Calculated properties

## hydroxylated α-Al2O3(0001) substrate with 5.1 × 10¹⁴ terminal and 5.1 × 10¹⁴ bridging OH groups per cm², C atom (bonded to H and 2 C; one of 5 alike) of intact adsorbed aniline, areal coverage of 0.73 per square nanometer
r2SCAN+rVV10 results
remark: at best metastable, as a reacted form is lower; a bond of the surface opens
r(C-H): 1.08 Å
length of the C–C bond: 1.39 Å
height h above the top non-H atom of the adsorbate-free slab: 2.6 Å

## bare (0001)-oriented β-Si3N4 surface, C atom (bonded to 3 H and C; 3.5 Å above the adsorbate-free surface's top heavy atom; one of 3 alike) of intact adsorbed SiH2(NEt2)2, areal coverage of 0.67 per square nanometer
r2SCAN+rVV10 results
remark: the surface is metastable, as it has a lower form; partly dissociated, with a bond stretched by over 18%; at best metastable, as a reacted form is lower
r(C-H): 1.09 Å
length of the C–C bond: 1.52 Å

## unfunctionalized (10-10) face of ZnO in the wurtzite structure, C atom (in C9H21O3Ti; bonded to 3 H and C; C-C 1.51 Å; one of 4 alike) of the adsorbed product of the step Ti(OiPr)4 → Ti(OiPr)3* + OiPr*, areal coverage of 0.75 per square nanometer
r2SCAN+rVV10 results
remark: the product may have lower forms
r(C-H): 1.09 Å
height h above the top non-H atom of the adsorbate-free slab: 3.4 Å

## clean (110)-oriented InAs surface, C atom (in C2H5; bonded to 2 H and C, and to In of the surface) of the adsorbed product of the step ZnEt2 → ZnEt* + Et*, areal coverage of 0.64 per square nanometer
r2SCAN+rVV10 results
remark: the product may have lower forms
r(C-H): 1.09 Å
length of the C–C bond: 1.52 Å
length of the C-In bond to the substrate: 2.19 Å
height h above the top non-H atom of the adsorbate-free slab: 1.7 Å

## Ir(111) with one fcc-bound O atom per four top-layer Ir atoms (2×2 periodicity), C atom (bonded to 3 H and Si; one of 2 alike) of intact adsorbed SiMe2Cl2, areal coverage of 0.98 per square nanometer
r2SCAN+rVV10 results
remark: at best metastable, as a reacted form is lower
r(C-H): 1.09 Å
r(C-Si): 1.84 Å
height h above the top non-H atom of the adsorbate-free slab: 2.7 Å

## F/Si(100)-(2×1) (1 ML, one F per dimer atom), C atom (bonded to 3 H and N; C-N 1.47 Å; one of 2 alike) of intact adsorbed Zr(NMe2)4, areal coverage of 0.85 per square nanometer
r2SCAN+rVV10 results
remark: at best metastable, as a reacted form is lower
r(C-H): 1.09 Å
height h above the top non-H atom of the adsorbate-free slab: 0.3 Å

## (0001)-oriented hexagonal La2O3 with a hydroxylated surface carrying 10.0 OH sites per nm², C atom (in C9H24N3Zr; bonded to 3 H and C; one of 3 alike) of the adsorbed product of the step O-H* + Zr(NEtMe)4 → O-Zr(NEtMe)3* + HNEtMe, areal coverage of 0.83 per square nanometer
r2SCAN+rVV10 results
remark: one of several forms of this termination; the surface is metastable, as it has a lower form; the product may have lower forms
r(C-H): 1.09 Å
length of the C–C bond: 1.53 Å
height h above the top non-H atom of the adsorbate-free slab: 3.8 Å

## bare GaN(10-10), C atom (bonded to H and 2 C; C-C 1.38 to 1.39 Å; one of 2 alike) of intact adsorbed pyridine, coverage 1.01 per nm²
r2SCAN+rVV10 results
r(C-H): 1.08 Å
height h above the top non-H atom of the adsorbate-free slab: 3.9 Å

## bare NiSi(010), in the setting Pnma, whose b is the shortest axis, C atom (bonded to H and 2 C, and to Ni of the surface) of intact adsorbed CoCp2, coverage 0.89 per nm²
r2SCAN+rVV10 results
remark: the thin slab distorts; the surface is metastable, as it has a lower form; partly dissociated, with a bond stretched by over 18%; a bond of the surface opens
r(C-H): 1.08 Å
shortest C-C bond distance: 1.40 Å
longest C-C bond distance: 1.43 Å
length of the C-Ni bond to the substrate: 2.37 Å
height h above the top non-H atom of the adsorbate-free slab: 2.5 Å

## bare Cu(111) slab, C atom (bonded to H and 2 C) of intact adsorbed 2,2,6,6-tetramethyl-3,5-heptanedione (enol), areal coverage of 0.67 per square nanometer
r2SCAN+rVV10 results
r(C-H): 1.08 Å
shortest C-C bond distance: 1.38 Å
longest C-C bond distance: 1.42 Å
height h above the top non-H atom of the adsorbate-free slab: 3.8 Å

## clean m-HfO2(001), C atom (bonded to H, 2 C and Ru; one of 4 alike) of intact adsorbed Ru(EtCp)2, areal coverage of 0.95 per square nanometer
r2SCAN+rVV10 results
remark: the surface is metastable, as it has a lower form; partly dissociated, with a bond stretched by over 18%; a bond of the surface opens
r(C-H): 1.08 Å
shortest C-C bond distance: 1.42 Å
longest C-C bond distance: 1.45 Å
r(C-Ru): 2.13 Å
height h above the top non-H atom of the adsorbate-free slab: 4.1 Å

## a-SiO2 with F coverage of 4.1 nm⁻², C atom (bonded to 2 H, N and C) of intact adsorbed (3-aminopropyl)triethoxysilane, areal coverage of 0.69 per square nanometer
r2SCAN+rVV10 results
remark: one small patch, and a learned potential made the glass; the surface is metastable, as it has a lower form
r(C-H): 1.09 Å
r(C-N): 1.50 Å
length of the C–C bond: 1.52 Å
height h above the top non-H atom of the adsorbate-free slab: -1.3 Å